First-principles data

* a free-standing (011) film of 8 cation layers cut from polar orthorhombic (Pca21) ZrO2, polar axis c, with 1 × (Cl⁻ added on the positive face and H⁺ added on the negative face) per 38 Å² cell: HSE06 on r2SCAN+rVV10 geometries (remark: not checked against measurements; rough, as the bare film leaves this phase) total-energy change per pair of compensating surface charges, relative to the bare film, with HCl consumed (negative if favored) -0.957 eV